Task: estimate the GGA-PBEsol result for Ag substituting for Pt in Mo5RuPtAl (space group Pmm2) (1 in 4).
Answer: substitution energy 2.02 eV

Q: What does HSE give for the (11-20) surface of Rb4SSe (space group R-3m) (8.3 Å film)?
A: The average distance from each atom to its closest neighbor is 3.322 Å, the film thickness (nucleus to nucleus) is 5.646 Å and the minimum interatomic distance is 3.269 Å.

Q: What does HSEsol give for NiRhY4(110) surface (space group C2/c, No. 15) (12.4 Å film)?
A: The density of electronic states g(E) within roughly 0.2 eV on either side of the Fermi level is 0.746 states/eV per atom.

Task: estimate the HISS result for Ca on the Co site (CaCo) in delafossite CoPdO2 (1 in 7) (remark: doubtful).
Answer: density of electronic states g(E) within roughly 0.4 eV on either side of the Fermi level 0.067 states/eV per atom

Task: estimate the HSE result for the (11-20) surface of ScAgSn (space group P-6m2) (11.7 Å film).
Answer: density of electronic states g(E) within roughly 0.2 eV on either side of the Fermi level 0.468 states/eV per atom

Task: estimate the SOGGA result for SnLa2O(100) surface (space group P4/nmm, No. 129) (9.4 Å film).
Answer: density of electronic states g(E) within roughly 0.2 eV on either side of the Fermi level 0.431 states/eV per atom

Q: What does PET-MAD-S 1.6 (machine-learned potential) give for the neutral Ca vacancy (VCa) (4-fold site) in TaCa5N4F2 (space group Amm2, No. 38) (36-atom cell, from the pure elements)?
A: The E_form is 0.28 eV.

Task: estimate the WC result for ordered Hg0.25Zn0.75S (space group P-43m, No. 215).
Answer: calculated width of the largest electronic gap close to EF 1.155 eV and calculated occupied-unoccupied gap 1.155 eV

Task: estimate the optB88-vdW result for Pb substituting for As in Nb3AsTe3 (space group P63/m) (1 in 6).
Answer: density of electronic states g(E) within roughly 0.4 eV on either side of the Fermi level 0.467 states/eV per atom

Task: estimate the PBEsol+DMFT result for Ni2CaF6 (space group C2/m, No. 12).
Answer: largest long-lived d-shell local moment in the paramagnetic state 1.932 μ_B and max. instantaneous d moment 1.949 μ_B

Q: What does HSE give for ordered MgS0.5Se0.5 (space group Pmn2_1, No. 31)?
A: The heat of formation is -1.48 eV/atom.

Q: What does r²SCAN give for the neutral Ti vacancy (VTi) (3-fold site) in ZnTi4N2 (space group Cmcm, No. 63) (42-atom cell)?
A: The mean outward NN displacement Δr around the defect is 0.084 Å and the largest host-atom relaxation distance is 0.250 Å.